When Lu on AlAs(110) is calculated with DFT (r2SCAN), the interface energy is -1.61 J/m².
When a film of Cd on ZnTe(110) is calculated with DFT (r2SCAN), the interface energy is 0.147 J/m².
When a film of Ru2Si on CdSe(10-10) is calculated with DFT (r2SCAN), the interface energy is 1.36 J/m².
We ran DFT (r2SCAN) on a film of V3Si on Si(111), with S segregation and found that its interface energy is 0.339 J/m².
We ran DFT (r2SCAN) on PdGe on SiGe(001) and found that its interface energy is 0.938 J/m².
When a film of LuSi on Ge(111) is calculated with DFT (r2SCAN), the interface energy is 0.520 J/m².
We ran DFT (r2SCAN) on a film of NbGe2 on CdSe(10-10) and found that its interface energy is 1.15 J/m².
We ran DFT (r2SCAN) on a film of Zr5Si3 on Ge(111) and found that its interface energy is 0.391 J/m².
When HfGe2 on InP(001) is calculated with DFT (r2SCAN), the interface energy is -0.0926 J/m².
When a film of Y3Si5 on CdS(10-10) is calculated with DFT (r2SCAN), the interface energy is -0.639 J/m².
We ran DFT (r2SCAN) on MoSi2 on AlGaSb2(110) and found that its interface energy is 1.60 J/m².
When a film of NiGe on ZnS(110) is calculated with DFT (r2SCAN), the interface energy is 1.38 J/m².
We ran DFT (r2SCAN) on a film of Na on BeTe(110) and found that its interface energy is -2.01 J/m².
When PtSi on Si(111) is calculated with DFT (r2SCAN), the interface energy is 0.818 J/m².
When a film of Pt2Si on Si(110) is calculated with DFT (r2SCAN), the interface energy is 0.602 J/m².
We ran DFT (r2SCAN) on Bi on ZnTe(001) and found that its interface energy is 0.498 J/m².
When a film of Os on InAlAs2(110) is calculated with DFT (r2SCAN), the interface energy is 1.54 J/m².
When a film of Be on Ge(110) is calculated with DFT (r2SCAN), the interface energy is 1.66 J/m².
When HfB2 on InAlP2(001) is calculated with DFT (r2SCAN), the interface energy is 1.30 J/m².
When Nb on Si(110) is calculated with DFT (r2SCAN), the interface energy is -0.142 J/m².
We ran DFT (r2SCAN) on a film of ZrN on GaAs(001) and found that its interface energy is 1.37 J/m².
When Mo on ZnS(001) is calculated with DFT (r2SCAN), the interface energy is 1.47 J/m².
When a film of ReSi on Ge(110) is calculated with DFT (r2SCAN), the interface energy is 1.51 J/m².
When a film of NbSi2 on AlAs(001) is calculated with DFT (r2SCAN), the interface energy is 1.60 J/m².